[r2SCAN+U shifted to the HSE06 gap] CuMnO6Sr3 [#15]: n (λ = 589 nm, E at 34° to c) = 2.01, refractive index for 589 nm light polarised parallel to the b-axis = 2.01, real part of the refractive index at 589 nm with the electric field 37° off the a axis = 2.15
[HSE06] Bi2Cs3S6Y [#12]: calculated smallest valence-to-conduction band separation at the same k-point = 2.67 eV, calculated band gap with SOC = 2.10 eV, calculated spin-orbit-corrected direct band-gap energy = 2.10 eV
[r2SCAN] Ni3SiZn2 [#65]: avg. Bader vol. (Ni) = 11.7 Å3, avg. Bader vol. (Zn) = 11.2 Å3, avg. Bader vol. (Si) = 10.7 Å3
[r2SCAN] AgS3SrY [#12]: avg. Bader vol. (Ag) = 20.6 Å3, avg. Bader vol. (Sr) = 18.9 Å3, avg. Bader vol. (Y) = 14.4 Å3, avg. Bader vol. (S) = 28.7 Å3